{"compound": "yttrium interstitial in amorphous Cu50Ta50", "system": "geometry-optimized from the largest cavities, site average", "method": "r2SCAN meta-GGA", "remark": "not checked against measurements; a learned potential made the glass; other atoms move most in some hops", "insertion energy at the transition state of the easiest hop, with respect to bulk Y [eV]": 2.69}
{"compound": "tin interstitial in amorphous Ni50Ta50", "system": "geometry-optimized from the largest cavities, site average", "method": "r2SCAN meta-GGA", "remark": "not checked against measurements; a learned potential made the glass; some hops end in hardly any well", "insertion energy at the transition state of the easiest hop, with respect to bulk Sn [eV]": 2.44}